Calculations on a free-standing 1.2 nm diameter [100] nanowire of TaP (I41md) (24 atoms per repeat, as Ta12P12, in a competing spin state with moments of up to 0.16 μB that sum to 0.17 μB) with PBEsol on rescaled r²SCAN geometries (remark: functionals differ widely on its moments) yield a relative energy per cell of 24 atoms (reference spin state: largest moment 0.19 μB, sum of moments 0.46 μB) of 0.021 eV.